The etch step (*O)3Si(SH) + HF(g) + H2O(g) → (*O)3SiF + H2O(g) + H2S(g) (HF replacing SH, with H2O as the proton's relay) on α-cristobalite SiO2(101) surface with 4.9 single silanols/nm² (periodic slab with a lateral area of 1.63 nm²) was studied in transition-state theory on HSE06-D3(BJ)//r2SCAN+rVV10 with a ωB97M-V cluster correction (remark: r2SCAN+rVV10 missed its lab check on barriers), where its log base 10 of the per-second reaction rate constant of the adsorbed species at 25 °C equals -10.9, its log base 10 of the per-second reaction rate constant of the adsorbed species at 250 °C equals -1.2 and its log base 10 of the per-second reaction rate constant of the adsorbed species at 600 °C equals 4.0.